Q: What does rVV10 give for C$_{31}$H$_{27}$NO (#1) ((100) plane strained biaxially by -1.2%)?
A: The energy relative to the unstrained cell is 0.171 meV/atom and the mean in-plane stress, positive in tension is -0.168 GPa.

Task: estimate the PET-OMat-S+D3(BJ) (machine-learned potential) result for Ge$_{2}$TeS$_{3}$ (#5) (+0.5% strain applied along the [010] axis).
Answer: energy relative to the unstrained cell 0.046 meV/atom and uniaxial stress, positive in tension 0.117 GPa

Task: estimate the MACE-MPA-0 (machine-learned potential) result for In$_{3}$Sr$_{7}$O$_{2}$ (#65) (+1% strain applied along the [100] axis).
Answer: energy relative to the unstrained cell 0.396 meV/atom and uniaxial stress, positive in tension 0.436 GPa

Q: What does r2SCAN+D3(BJ) give for Mo$_{3}$WS$_{4}$Te$_{4}$ (#187) (under +2.25% shear between [11$\bar{2}$0] and [1$\bar{1}$00])?
A: The energy relative to the unstrained cell is 1.537 meV/atom and the shear stress is 1.227 GPa.

Task: estimate the SCAN+rVV10 result for SnTa$_{2}$ZrSe$_{8}$ (#10) (-1% strain applied along the [010] axis).
Answer: energy relative to the unstrained cell 0.884 meV/atom and uniaxial stress, positive in tension -1.131 GPa

Task: estimate the PET-OMat-S (machine-learned potential) result for double perovskite YbNaCs$_{2}$Cl$_{6}$ ((001) plane strained biaxially by -2.4%).
Answer: energy relative to the unstrained cell 4.922 meV/atom and mean in-plane stress, positive in tension -1.100 GPa

Q: What does PET-OMat-S (machine-learned potential) give for U2RuGa8 (P4/mmm) (+0.8% uniaxial strain along [001]) (remark: not the ground state)?
A: The energy relative to the unstrained cell is 0.429 meV/atom and the uniaxial stress, positive in tension is 0.916 GPa.

Task: estimate the SevenNet-l3i5 (machine-learned potential) result for HfRuGe (Pnma) (+0.5% biaxial strain in the (100) plane).
Answer: energy relative to the unstrained cell 0.436 meV/atom and mean in-plane stress, positive in tension 0.849 GPa